With HSE06 hybrid DFT, we obtain for CdS (P3121) (remark: doubtful: the result may owe much to the strain of another method's geometry) a calculated band gap of 1.60 eV. In experiments on CdS (phase not stated), the band gap is 2.4 eV (bulk crystal). With r2SCAN+D3(BJ), we obtain for BeAlSiP3 (No. 9) a calculated band gap of 1.78 eV.